{"formula": "hexagonal ScZr8", "sg": "P6/mmm, No. 191", "xc": "PBEsol", "elastic stiffness coefficient c33 [GPa]": 208.5, "elastic stiffness coefficient c44 [GPa]": 38.62, "Hill-averaged Poisson ratio": 0.272, "speed of sound (longitudinal, polycrystalline) [km s⁻¹]": 5.083, "polycrystalline transverse sound velocity [km s⁻¹]": 2.843, "Debye temperature from elastic constants [K]": 335.4}
{"formula": "Zr4NbC5", "sg": "I4/mmm", "xc": "PBEsol", "elastic stiffness coefficient c33 [GPa]": 544.8, "elastic stiffness coefficient c44 [GPa]": 167.9, "Hill-averaged Poisson ratio": 0.205}
{"formula": "V4InGaC2", "sg": "P-6m2", "xc": "PBEsol", "elastic stiffness coefficient c33 [GPa]": 307.7, "elastic stiffness coefficient c44 [GPa]": 132.9, "Hill-averaged Poisson ratio": 0.219, "speed of sound (longitudinal, polycrystalline) [km s⁻¹]": 7.041, "polycrystalline transverse sound velocity [km s⁻¹]": 4.223, "Debye temperature from elastic constants [K]": 602.9}
{"formula": "trigonal Ba2Ag6In", "sg": "P-3m1, No. 164", "xc": "PBEsol", "remark": "doubtful", "elastic stiffness coefficient c33 [GPa]": 77.35}
{"formula": "tetragonal Hf5Zn3", "sg": "P4/mmm, No. 123", "xc": "PBEsol", "elastic stiffness coefficient c33 [GPa]": 142.2, "elastic stiffness coefficient c44 [GPa]": 96.44, "Hill-averaged Poisson ratio": 0.307, "speed of sound (longitudinal, polycrystalline) [km s⁻¹]": 3.977, "polycrystalline transverse sound velocity [km s⁻¹]": 2.097, "Debye temperature from elastic constants [K]": 263.4}
{"formula": "trigonal Ni2ZnAl2", "sg": "P-3m1, No. 164", "xc": "PBEsol", "elastic stiffness coefficient c33 [GPa]": 288.0, "elastic stiffness coefficient c44 [GPa]": 75.27, "Hill-averaged Poisson ratio": 0.282, "speed of sound (longitudinal, polycrystalline) [km s⁻¹]": 6.331, "polycrystalline transverse sound velocity [km s⁻¹]": 3.486, "Debye temperature from elastic constants [K]": 486.4}
{"formula": "TiNbAlN", "sg": "P-6m2", "xc": "PBEsol", "elastic stiffness coefficient c33 [GPa]": 327.6, "elastic stiffness coefficient c44 [GPa]": 140.2, "Hill-averaged Poisson ratio": 0.232, "speed of sound (longitudinal, polycrystalline) [km s⁻¹]": 7.758, "polycrystalline transverse sound velocity [km s⁻¹]": 4.583, "Debye temperature from elastic constants [K]": 636.7}
{"formula": "potarite (PdHg)", "xc": "PBEsol", "elastic stiffness coefficient c33 [GPa]": 175.5, "elastic stiffness coefficient c44 [GPa]": 56.37, "Hill-averaged Poisson ratio": 0.376, "speed of sound (longitudinal, polycrystalline) [km s⁻¹]": 3.638, "polycrystalline transverse sound velocity [km s⁻¹]": 1.619, "Debye temperature from elastic constants [K]": 211.2}
{"formula": "tetragonal ordered Hf0.8Ti0.2C", "sg": "I4/m, No. 87", "xc": "PBEsol", "elastic stiffness coefficient c33 [GPa]": 533.9, "elastic stiffness coefficient c44 [GPa]": 172.4, "Hill-averaged Poisson ratio": 0.198, "speed of sound (longitudinal, polycrystalline) [km s⁻¹]": 6.578, "polycrystalline transverse sound velocity [km s⁻¹]": 4.037, "Debye temperature from elastic constants [K]": 582.7}
{"formula": "Hf2Cr3Ir", "sg": "P63/mmc", "xc": "HSE06", "elastic stiffness coefficient c33 [GPa]": 340.5, "elastic stiffness coefficient c44 [GPa]": 72.03, "Hill-averaged Poisson ratio": 0.381}
{"formula": "tetragonal Nb8Mo", "sg": "I4/mmm, No. 139", "xc": "PBEsol", "elastic stiffness coefficient c33 [GPa]": 274.2, "elastic stiffness coefficient c44 [GPa]": 10.41, "Hill-averaged Poisson ratio": 0.438, "speed of sound (longitudinal, polycrystalline) [km s⁻¹]": 4.976, "polycrystalline transverse sound velocity [km s⁻¹]": 1.650, "Debye temperature from elastic constants [K]": 216.4}
{"formula": "hexagonal Zr6SiSb2", "sg": "P-62m, No. 189", "xc": "PBEsol", "elastic stiffness coefficient c33 [GPa]": 192.4, "elastic stiffness coefficient c44 [GPa]": 73.65, "Hill-averaged Poisson ratio": 0.280, "speed of sound (longitudinal, polycrystalline) [km s⁻¹]": 5.454, "polycrystalline transverse sound velocity [km s⁻¹]": 3.016, "Debye temperature from elastic constants [K]": 362.2}
{"formula": "rhombohedral CaAg4ZnGa2", "sg": "R-3m, No. 166", "xc": "PBEsol", "elastic stiffness coefficient c33 [GPa]": 70.41, "elastic stiffness coefficient c44 [GPa]": 15.00, "Hill-averaged Poisson ratio": 0.365, "speed of sound (longitudinal, polycrystalline) [km s⁻¹]": 3.529, "polycrystalline transverse sound velocity [km s⁻¹]": 1.628, "Debye temperature from elastic constants [K]": 207.1}
{"formula": "tetragonal Sr2CaBN3", "sg": "P4/mmm, No. 123", "xc": "PBEsol", "elastic stiffness coefficient c33 [GPa]": 105.8, "elastic stiffness coefficient c44 [GPa]": 10.26, "Hill-averaged Poisson ratio": 0.346}
{"formula": "trigonal Hf2Ta2CN3", "sg": "P-3m1, No. 164", "xc": "PBEsol", "elastic stiffness coefficient c33 [GPa]": 603.9, "elastic stiffness coefficient c44 [GPa]": 127.8, "Hill-averaged Poisson ratio": 0.270, "speed of sound (longitudinal, polycrystalline) [km s⁻¹]": 6.087, "polycrystalline transverse sound velocity [km s⁻¹]": 3.418, "Debye temperature from elastic constants [K]": 509.1}
{"formula": "tetragonal Cs2GeBr4ClI", "sg": "I4mm, No. 107", "xc": "PBEsol", "elastic stiffness coefficient c33 [GPa]": 15.79, "elastic stiffness coefficient c44 [GPa]": 8.12, "highest zone-center phonon frequency of the computed cell [1/cm]": 285.6, "E_mix (ref. Cs2GeCl5I and Cs2GeBr5I, both I4mm) [meV/atom]": 1.450, "Hill-averaged Poisson ratio": 0.267, "speed of sound (longitudinal, polycrystalline) [km s⁻¹]": 2.090}